At the r²SCAN level, half-Heusler RhMnSb shows a G-modulus of 36.5 GPa, an elastic modulus (E) of 99.5 GPa, a Poisson's ratio σ of 0.36, a theoretical density of 8.18 g/cc, a hydrostatic bulk modulus of 121 GPa and an A^U of 0.07.

At the r²SCAN level, the Y-Fe-Ga compound Y4FeGa12 (No. 229) shows a G-modulus of 54.2 GPa, an elastic modulus (E) of 133 GPa, a Poisson's ratio σ of 0.23, a theoretical density of 6.62 g/cc, a hydrostatic bulk modulus of 82.4 GPa and an A^U of 0.01.

According to r²SCAN, HfRh (Pm-3m) has a G-modulus of 20.2 GPa, an elastic modulus (E) of 58.5 GPa, a Poisson's ratio σ of 0.45, a theoretical density of 13.6 g/cc, a hydrostatic bulk modulus of 190 GPa and an A^U of 25.

According to r²SCAN, the Nd-Ni-Al compound Nd2Ni2Al (No. 71) has a G-modulus of 28.9 GPa, an elastic modulus (E) of 77.8 GPa, a Poisson's ratio σ of 0.35, a theoretical density of 7.18 g/cc, a hydrostatic bulk modulus of 84.1 GPa and an A^U of 0.48.

At the r²SCAN level, zircon-type thulium orthovanadate shows a G-modulus of 58.8 GPa, an elastic modulus (E) of 156 GPa, a Poisson's ratio σ of 0.33, a theoretical density of 6.15 g/cc, a hydrostatic bulk modulus of 151 GPa and an A^U of 2.0.

According to r²SCAN, CaCuIn2 (Cmcm) has a G-modulus of 36.4 GPa, an elastic modulus (E) of 90.2 GPa, a Poisson's ratio σ of 0.24, a theoretical density of 6.26 g/cc, a hydrostatic bulk modulus of 56.9 GPa and an A^U of 0.36.

According to r²SCAN, Sr3WO6 (C2/m) has a G-modulus of 37.9 GPa, an elastic modulus (E) of 102 GPa, a Poisson's ratio σ of 0.35, a theoretical density of 6.06 g/cc, a hydrostatic bulk modulus of 113 GPa and an A^U of 4.8.

At the r²SCAN level, TaNbPd4 (Pmmm) shows a G-modulus of 78.3 GPa, an elastic modulus (E) of 210 GPa, a Poisson's ratio σ of 0.34, a theoretical density of 12.4 g/cc, a hydrostatic bulk modulus of 216 GPa and an A^U of 1.5.

According to r²SCAN, KCN4HO5 (Cc) has a G-modulus of 8.6 GPa, an elastic modulus (E) of 22.2 GPa, a Poisson's ratio σ of 0.30, a theoretical density of 2.14 g/cc, a hydrostatic bulk modulus of 16.0 GPa and an A^U of 5.4.

According to r²SCAN, CaRb2P2O6 (No. 166) has a G-modulus of 37.0 GPa, an elastic modulus (E) of 94.6 GPa, a Poisson's ratio σ of 0.28, a theoretical density of 3.58 g/cc, a hydrostatic bulk modulus of 70.6 GPa and an A^U of 0.55.

At the r2SCAN+rVV10 level, vacancy-ordered double perovskite cesium hexachlorostannate(IV) shows a G-modulus of 8.5 GPa, an elastic modulus (E) of 21.7 GPa, a Poisson's ratio σ of 0.27, a theoretical density of 3.65 g/cc, a hydrostatic bulk modulus of 15.5 GPa and an A^U of 0.46.

According to r²SCAN, the Ca-Y-Ga compound CaY3Ga2 (No. 26) has a G-modulus of 29.3 GPa, an elastic modulus (E) of 73.5 GPa, a Poisson's ratio σ of 0.26, a theoretical density of 4.74 g/cc, a hydrostatic bulk modulus of 48.5 GPa and an A^U of 0.61.

At the r2SCAN+rVV10 level, C8H6ClN3O (No. 2) shows a G-modulus of 5.7 GPa, an elastic modulus (E) of 15.2 GPa, a Poisson's ratio σ of 0.33, a theoretical density of 1.68 g/cc, a hydrostatic bulk modulus of 13.6 GPa and an A^U of 6.1.

According to r²SCAN, the lanthanum aluminum antimonide La5Al2Sb (No. 140) has a G-modulus of 19.2 GPa, an elastic modulus (E) of 50.6 GPa, a Poisson's ratio σ of 0.32, a theoretical density of 5.71 g/cc, a hydrostatic bulk modulus of 44.6 GPa and an A^U of 1.7.

According to r²SCAN, SrCaCu4Ge2 (P-6m2) has a G-modulus of 34.9 GPa, an elastic modulus (E) of 88.8 GPa, a Poisson's ratio σ of 0.27, a theoretical density of 5.65 g/cc, a hydrostatic bulk modulus of 61.4 GPa and an A^U of 2.0.

At the r2SCAN+rVV10 level, ordered In0.5Al0.5As (No. 160) shows a G-modulus of 35.3 GPa, an elastic modulus (E) of 90.3 GPa, a Poisson's ratio σ of 0.28, a theoretical density of 4.79 g/cc, a hydrostatic bulk modulus of 67.8 GPa and an A^U of 0.58.